Computed values

Calculations on ordered Ba$_{0.5}$Sr$_{0.5}$La$_3$Sc$_2$Mg$_2$Ge$_4$H$_3$ [P4mm, tetragonal] with r2SCAN yield a weighted surface energy of the Wulff shape of 0.57 J m⁻², a relative area of the most exposed facet family in the Wulff construction of 67 %, an ECS flatness of 3.98, an elongation of the equilibrium crystal habit of 1, an equilibrium morphology sphericity of 0.68 and a formation energy of a 5-nanometer particle of -0.640 eV per atom.